crystal & case & theory & total spin moment per cell [μ_B] & largest atomic spin magnetic moment [μ_B] \\
\hline
gamma-H$_{2}$CdO$_{2}$ & substitutional copper on the cadmium site (CuCd), on 1 of 6 sublattice sites & DFT (PBEsol) & 1 & 0.601 \\